cubic perovskite BaOsO3, neutral barium-site vacancy (VBa), 35-atom cell, from the pure elements; DFT-LDA (remark: doubtful); defect formation energy 4.71 eV
monoclinic LuAg4 (C2/m, monoclinic), neutral lutetium-site vacancy (VLu), 30-atom cell, Ag-rich; HSE (remark: doubtful: it includes the strain energy of another functional's geometry); defect formation energy 1.18 eV
tetragonal CaNiGa6 (P4/mmm, tetragonal), neutral gallium-site vacancy (VGa) (9-fold site), 32-atom cell, from the pure elements; HSE (remark: doubtful: it includes the strain energy of another functional's geometry); defect formation energy 1.20 eV
monoclinic CdZn5S4Se2 (Pm, monoclinic), neutral antisite selenium on the sulfur sublattice (SeS) (site 3 of 4), 24-atom cell, from the pure elements; MACE-MPA-0+D3(BJ) (machine-learned potential); defect formation energy 0.38 eV
monoclinic Ga2B3N5 (Cm, monoclinic), neutral gallium-site vacancy (VGa) (site 2 of 2), 30-atom cell, from the pure elements; GGA-PBEsol (remark: doubtful); defect formation energy 4.90 eV
Sc6CoTe2 (P-62m), neutral Te-on-Sc antisite (13-fold site), 27-atom cell, from the pure elements; HSE (remark: doubtful: it includes the strain energy of another functional's geometry); defect formation energy -0.63 eV
hexagonal BaCuBi (P63/mmc, hexagonal), neutral copper-site vacancy (VCu), 24-atom cell, from the pure elements; PET-MAD-S 1.6 (machine-learned potential); defect formation energy 0.20 eV
hexagonal SrAl2P2 (P63/mmc, hexagonal), neutral phosphorus-site vacancy (VP), 40-atom cell, from the pure elements; PET-OMat-S (machine-learned potential); defect formation energy 3.35 eV
orthorhombic Zr3IrN (Cmcm, orthorhombic), neutral antisite zirconium on the iridium sublattice (ZrIr), 30-atom cell, from the pure elements; r²SCAN; defect formation energy 3.23 eV
tetragonal Pd5CuSe8 (I-4m2, tetragonal), neutral selenium-site vacancy (VSe) (next to 1 Cu and 3 Pd), 28-atom cell, from the pure elements; HSE (remark: doubtful: it includes the strain energy of another functional's geometry); defect formation energy 0.83 eV
monoclinic Mg3Sn5O8 (Pm, monoclinic), neutral tin-site vacancy (VSn) (site 3 of 5), 32-atom cell, from the pure elements; MACE-MPA-0+D3(BJ) (machine-learned potential); defect formation energy 1.72 eV
triclinic In5AlAs4Sb2 (P1, triclinic), neutral interstitial copper (Cu_i), 24-atom cell, from the pure elements; PET-MAD-S 1.6 (machine-learned potential); defect formation energy 0.89 eV
monoclinic InB5N4As2 (Cm, monoclinic), neutral boron-site vacancy (VB) (site 1 of 5), 36-atom cell, from the pure elements; HSE (remark: doubtful: it includes the strain energy of another functional's geometry); defect formation energy 1.31 eV
trigonal In4Ga2Te3Se3 (P3m1, trigonal), neutral antisite gallium on the selenium sublattice (GaSe) (site 2 of 3), 36-atom cell, from the pure elements; PET-OMat-S+D3(BJ) (machine-learned potential); defect formation energy 2.66 eV
hexagonal BaNi3Ge2 (P63/mmc, hexagonal), neutral antisite germanium on the nickel sublattice (GeNi) (12-fold site), 36-atom cell, from the pure elements; HSE (remark: doubtful: it includes the strain energy of another functional's geometry); defect formation energy 0.14 eV
Sr2Pd3AgBi4 (P-4m2), neutral Ag interstitial, 30-atom cell, from the pure elements; r²SCAN; defect formation energy 0.89 eV
tetragonal YCo4Ga8 (I4/mmm, tetragonal), neutral gallium-site vacancy (VGa) (14-fold site), 26-atom cell, from the pure elements; PET-OMat-S (machine-learned potential); defect formation energy 0.96 eV
trigonal MgLa3Al2 (P-3m1, trigonal), neutral lanthanum-site vacancy (VLa) (next to 4 Al and 4 Mg), 48-atom cell, from the pure elements; HSE (remark: doubtful: it includes the strain energy of another functional's geometry); defect formation energy 1.60 eV
triclinic Cd5ZnS2Te4 (P1, triclinic), neutral interstitial oxygen (O_i), 24-atom cell, from the pure elements; PBEsol+D3(BJ) (remark: doubtful: it includes the strain energy of another functional's geometry); defect formation energy -0.74 eV
triclinic Mg5HfAu6 (P-1, triclinic), neutral antisite hafnium on the magnesium sublattice (HfMg) (site 1 of 3), 24-atom cell, from the pure elements; r2SCAN+rVV10 (remark: doubtful: it includes the strain energy of another functional's geometry); defect formation energy 0.46 eV
BaNbAs (P4/nmm), neutral Ba vacancy, 24-atom cell, from the pure elements; MACE-MPA-0 (machine-learned potential); defect formation energy 1.54 eV
monoclinic Y4AuGaO (P21/m, monoclinic), neutral antisite gold on the gallium sublattice (AuGa), 28-atom cell, from the pure elements; r2SCAN+SOC (remark: doubtful: it includes the strain energy of another functional's geometry); defect formation energy -0.46 eV
tetragonal Rb2CdSnTe4 (I-42m, tetragonal), neutral cadmium-site vacancy (VCd), 32-atom cell, from the pure elements; DFT-LDA (remark: doubtful: it includes the strain energy of another functional's geometry); defect formation energy 2.69 eV
CsMgBr3 (P63/mmc), neutral Mg vacancy, 30-atom cell, from the pure elements; r²SCAN; defect formation energy 7.13 eV
monoclinic YInAlN3 (P21, monoclinic), neutral aluminum-site vacancy (VAl), 36-atom cell, from the pure elements; MACE-MPA-0 (machine-learned potential); defect formation energy 7.26 eV
hexagonal SrAuAs (P-6m2, hexagonal), neutral antisite gold on the arsenic sublattice (AuAs), 24-atom cell, from the pure elements; r²SCAN; defect formation energy 1.12 eV
CsKCd2Sb2 (P-3m1), neutral Sb vacancy, 24-atom cell, from the pure elements; SevenNet-l3i5 (machine-learned potential); defect formation energy 1.38 eV
triclinic SbP (P-1, triclinic), neutral antisite phosphorus on the antimony sublattice (PSb), 36-atom cell, P-rich; rVV10 (remark: doubtful: the cells may differ in a second way, such as a distortion that only some of them made, so their differences needn't come from the stated change); defect formation energy 0.23 eV
La2Pd6BSn (C2/m), neutral Sn interstitial, 30-atom cell, from the pure elements; r²SCAN; defect formation energy 0.52 eV
monoclinic ordered In0.5Ga0.5N (Pc, monoclinic), neutral gallium-site vacancy (VGa) (site 1 of 2), 32-atom cell, from the pure elements; r²SCAN; defect formation energy 7.35 eV
tetragonal ScRu2Ge2 (I4/mmm, tetragonal), neutral antisite ruthenium on the scandium sublattice (RuSc), 25-atom cell, from the pure elements; r²SCAN; defect formation energy 4.26 eV
rhombohedral Ti8CN4 (R-3m, rhombohedral), neutral nitrogen-site vacancy (VN) (site 1 of 2), 26-atom cell, from the pure elements; HSE (remark: doubtful: it includes the strain energy of another functional's geometry); defect formation energy 3.99 eV